| formula | system | functional | remark | result |
|---|---|---|---|---|
| amorphous SiO2 with 4.1 OH/nm² | reaction O-[C3H9Si]* + HfI4 → O-HfI3* + [C3H9Si]I at a full inhibitor layer of (dimethylamino)trimethylsilane (bound by SiMe3(NMe2) + H* → SiC3H9* + C2H7N; 2.8 per nm²), in-plane cell area 1.45 nm² | HSE06-D3(BJ)//r2SCAN+rVV10 | not checked against measurements; one patch of a glass that a learned potential made; the slab has a lower form | apparent activation energy relative to the separated reactants 1.32 eV; transition-state energy relative to the adsorbed state 1.99 eV; final-state energy with products adsorbed, relative to reactants at infinite separation -0.52 eV; E(separated products) − E(separated reactants) -0.70 eV |
| β-Si3N4(0001), surface coverage 6.0 NH2 nm⁻² and 6.0 NH nm⁻² | reaction N-H* + Ir(acac)3 → N-Ir(acac)2* + Hacac (first ligand exchange), in-plane supercell area 1.50 nm² | HSE06-D3(BJ)//r2SCAN+rVV10 with a ωB97M-V cluster correction | r2SCAN+rVV10 missed its lab check on barriers; a structure isn't fully relaxed | TS energy vs. separated reactants 0.79 eV |
| bare Ru(0001) | reaction Ru(C6H6)(chd) → C12H13Ru* + H* (by C-H scission; Ru(C6H6)(chd) = (benzene)(1,3-cyclohexadiene)ruthenium), 1.01 nm² cell | optB88-vdW//r2SCAN+rVV10 | r2SCAN+rVV10 missed its lab check on barriers; crowded by its periodic images | apparent activation energy relative to the separated reactants -2.46 eV |